[r2SCAN shifted to the HSE06 gap] ZnSnP2O7 in P-1: onset of direct absorption at 1 per μm = 5.23 eV, calculated onset above band gap = 0.23 eV, onset of direct absorption at 10 per μm = 5.44 eV, direct absorption at 589 nm = 0.00 per μm, efficiency of an ideal solar cell 0.5 μm thick by direct absorption = 0.0 %
[HSE] Rb5AuI4 in I4/mmm, No. 139: calculated least direct gap = 3.52 eV, calculated band gap with spin-orbit coupling = 3.47 eV, calculated least direct gap with spin-orbit coupling = 3.47 eV